Simulation summary

| Crystal | Case | Method | Bond length N-H [Å] | Shortest bond length N-C [Å] | Longest bond length N-C [Å] | Bond length N-Cu (to the surface) [Å] | Height above the adsorbate-free surface's top heavy atom [Å] |
|---|---|---|---|---|---|---|---|
| pristine Cu(111) | N atom (bonded to H and 2 C, and to Cu of the surface) of intact adsorbed HNEt2, adsorption density 1.14 nm⁻² | r2SCAN+rVV10 | 1.02 | 1.48 | 1.49 | 2.13 | 2.3 |